Simulation summary

| formula | space group | method | cell volume per atom [Å³/atom] |
|---|---|---|---|
| tetragonal Cu5Zn4In | P4/mmm | r²SCAN | 13 |
| orthorhombic U(PO4)F | Pnma | r²SCAN+U | 14 |